Simulation summary

When a ferroelectric Pca2_1 Hf0.5Zr0.5O2(001) film sandwiched between Ti-terminated TiN(111) electrodes under short-circuit conditions (8 cation planes thick, ordered alloy, rock-salt TiN strained to fit the film, abrupt single-domain model, polarization counted from cubic fluorite, polarized from bottom to top, with one added H atom between cation planes 4 and 5 from the bottom, one per 79 Å², neutral cell) is calculated with r²SCAN+rVV10 (remark: not checked against measurements; the film became distorted at an interface), the formation energy of the added H, relative to H2 at 0 K, uncorrected is 2.08 eV, the number of electrons accepted from the defect by the atoms of the bottom electrode itself, from Bader charge analysis is 0.03, the electron donation from the defect to the top electrode (TE) atoms by Bader partitioning is 0.01 and the Bader charge of the added H is 0.60 e.